Calculations on Ag_Si in silicon (Si) (charge -2, spin 1/2, about C1 symmetry, nucleus: Si with 4 Si at 2.36 to 2.37 Å, 3.85 Å from the atom with the most spin) with r2SCAN on HSE06 geometries (remark: the isotropic part lacks core polarization) yield an isotropic hyperfine constant a(²⁹Si) of -35.7 MHz and an anisotropic part b of the silicon-29 hyperfine interaction (where A∥ = a + 2b) of -4.02 MHz.